{"compound": "trigonal CdZn2S2Te(11-20) slab", "space_group": "P3m1, No. 156", "system": "4.1 Å film", "method": "HISS", "electron affinity [eV]": 3.04}
{"compound": "triclinic BaVSn2F8(010) slab", "space_group": "P-1, No. 2", "system": "16.5 Å film", "method": "HISS", "electron affinity [eV]": 2.22}
{"compound": "monoclinic ScSeS(100) slab", "space_group": "P21, No. 4", "system": "7.4 Å film", "method": "GGA-PBEsol", "remark": "doubtful: the cells may differ in a second way, such as a distortion that only some of them made, so their differences needn't come from the stated change", "electron affinity [eV]": 3.67}
{"compound": "In2GaAl2As5", "space_group": "Imm2", "system": "(010) surface, 6.2 Å film", "method": "LDA", "electron affinity [eV]": 4.93}
{"compound": "MgTl2SiTe4", "space_group": "I-42m", "system": "(100) surface, 4.2 Å film", "method": "HSE", "electron affinity [eV]": 4.26}
{"compound": "pyroxene CaZnGe2O6(001) slab", "system": "7.9 Å film", "method": "LDA", "electron affinity [eV]": 4.13}
{"compound": "Ge3Se2Te", "space_group": "P21/m", "system": "(010) surface, 6.1 Å film", "method": "LDA", "electron affinity [eV]": 4.51}
{"compound": "monoclinic Co2V2O7(010) slab", "space_group": "C2/m, No. 12", "system": "8.5 Å film", "method": "r2SCAN+rVV10", "electron affinity [eV]": 4.95}